First-principles data

compound & symmetry & case & method & elastic shear modulus [GPa] & tensile modulus [GPa] & experiment \\
\hline
tetragonal KNbO$_2$S & P4mm & - & r2SCAN+rVV10 & 35.9 & 92.3 & - \\
VIr4 & I4/m & - & DFT-PBE & 186.6 & 469 & - \\
hexagonal GdGaAl & P6$_3$/mmc & - & DFT-r2SCAN & 50 & 121 & - \\
hexagonal TiFeSi & P$\bar{6}$2m & - & DFT-r2SCAN & 99.5 & 247 & - \\
LaMgZn2 & Fm-3m & - & DFT-PBE & 30 & 75 & - \\
orthorhombic MgNiSi & Imma & NM calculation & DFT-r2SCAN & 81 & 202 & - \\
Pd₂TbZn & Fm3̄m & - & DFT-PBE & 3.5 & 10 & - \\
cubic TaRu$_3$C & Pm$\bar{3}$m & - & DFT-r2SCAN & 158 & 405 & - \\
orthorhombic CsBa$_3$PbBi & Pmc2$_1$ & - & r2SCAN+rVV10 & 9 & 22 & - \\
Sc2FeSi2 & C2/m & - & DFT-r2SCAN & 79 & 191 & - \\
YPd2Ga & Pnma & - & DFT-PBE & 32 & 87 & - \\
cubic CaB$_6$ & Pm$\bar{3}$m & NM calculation & DFT-r2SCAN & 92 & 231 & CaB6 (Pm-3m): Young's modulus 451.11 GPa (293 K) \\
hexagonal Li$_2$Gd$_2$InSn & P$\bar{6}$m2 & - & DFT-r2SCAN & 32.2 & 79 & - \\
Ti2CSe & P63/mmc & - & DFT-r2SCAN & 125 & 302 & - \\
La3Mg4Ag2 & P-6 & - & DFT-PBE & 12 & 34 & - \\
cubic YRu$_2$ & Fd$\bar{3}$m & NM calculation & DFT-r2SCAN & 25 & 71 & - \\
orthorhombic CsCuNpTe$_3$ & Cmcm & - & r2SCAN+rVV10 & 16 & 39 & - \\
rhombohedral Os$_3$Ir$_2$Cu$_3$ & R3m & - & DFT-r2SCAN & 142 & 364 & - \\
tetragonal Zr$_2$Nb$_5$Ga & P4/mmm & - & DFT-PBE & 25 & 71 & - \\
orthorhombic Mn$_2$(SO$_4$)$_3$ & P2$_1$2$_1$2$_1$ & - & r2SCAN+U & 32.3 & 76 & - \\
Ce3Ni2B2N3 & I4/mmm & - & DFT-PBE & 87 & 221 & - \\
BaSrCu4O4 & I-4m2 & - & DFT-r2SCAN & 25 & 68 & - \\
cubic Li$_2$AuBi & F$\bar{4}$3m & - & r2SCAN+rVV10 & 15 & 41 & - \\
cubic GdPd$_3$ & Pm$\bar{3}$m & - & DFT-PBE & 52 & 137 & - \\